{"formula": "tetragonal ordered Rb₀.₅Na₀.₅MgAs", "sg": "P4mm", "xc": "r2SCAN", "remark": "doubtful", "hole effective mass (harmonic mean over directions) [m_e]": 0.656}
{"formula": "tetragonal Bi1 Nb2 O8 Sb1", "sg": "I4̄", "xc": "r2SCAN+D3(BJ)-ATM", "hole effective mass (harmonic mean over directions) [m_e]": 1.543, "maximum phonon frequency at Γ (simulation cell) [1/cm]": 776.9}
{"formula": "monoclinic ordered Ga₀.₇₅Al₀.₂₅Sb₀.₂₅As₀.₇₅", "sg": "Pm", "xc": "TASK", "hole effective mass (harmonic mean over directions) [m_e]": 0.186}
{"formula": "monoclinic Na2 O5 Sn2", "sg": "C2/m", "xc": "BEEF-vdW", "remark": "doubtful", "hole effective mass (harmonic mean over directions) [m_e]": 3.410}